Simulation summary

Si at the La position next to Y at the La position ($\mathrm{Si_{La}}$–$\mathrm{Y_{La}}$) in A-La$_{2}$O$_{3}$ (charge 0, spin 1/2, about Cs symmetry, nucleus: La with 7 O at 2.35 to 2.76 Å, 3.98 Å from the atom with the most spin, mean of 2 alike) was studied in DFT-HSE06 (remark: this charge is never the stable one; the isotropic part lacks core polarization), where its isotropic hyperfine constant a$_{iso}$ of ¹³⁹La equals 25.3 MHz and its b(¹³⁹La) (A∥ = a$_{iso}$ + 2b) equals -0.45 MHz.